Computed values

BEEF-vdW predicts that Fe incorporated on the Mo sublattice in tungsten molybdenum silicide (W3MoSi8) (space group P4/mmm) (1 in 4) has a N(E) within ~0.4 eV of EF of 0.143 states/eV per atom, an electron spin polarization in an energy window around EF of 9.62 %, a total magnetization of the cell of 1.548 μ_B and a largest on-site spin moment of 1.400 μ_B.
r2SCAN predicts that intermetallic Ti5NbAl6 (space group Immm) has a N(E) within ~0.4 eV of EF of 0.720 states/eV per atom.
r²SCAN+SOC gives F incorporated on the O sublattice in barium ruthenium trioxide (BaRuO3) (space group P63mc) (5.56% F) (remark: doubtful: the cells may differ in a second way, such as a distortion that only some of them made, so their differences needn't come from the stated change) a N(E) within ~0.4 eV of EF of 0.502 states/eV per atom.
r2SCAN predicts that a neutral H interstitial in LaRh2P2 (space group P3221) (30-atom cell) has a N(E) within ~0.4 eV of EF of 0.479 states/eV per atom.
rVV10 predicts that a neutral Pd interstitial in PdNb2S6 (space group C2/m) (27-atom cell) has a N(E) within ~0.4 eV of EF of 0.266 states/eV per atom.
HSE06 predicts that a neutral missing Rh atom (site 1 of 3) in strontium iridium rhodium antimonide (Sr2IrRh4Sb3) (space group P-4m2) (30-atom cell) has a N(E) within ~0.4 eV of EF of 0.507 states/eV per atom.
vdW-DF predicts that Re incorporated on the Mo sublattice in vanadium molybdenum carbide (VMoC) (space group P3m1) (25% Re) has a N(E) within ~0.4 eV of EF of 0.506 states/eV per atom.
r²SCAN-L predicts that radium vanadium niobium oxide (Ra2VNbO6) (space group Fm-3m) (remark: not the ground state) has a N(E) within ~0.4 eV of EF of 0.289 states/eV per atom, an electron spin polarization in an energy window around EF of 94.72 % and a largest on-site spin moment of 1.669 μ_B.